{"formula": "tetragonal In4Ge2TeS", "sg": "I-4", "xc": "DFT (LDA)", "energy relative to the composition-weighted average of In2GeTe and In2GeS in their I-42d forms [meV per atom]": 14.93, "highest Γ-point phonon frequency of the simulation cell [cm⁻¹]": 245.5}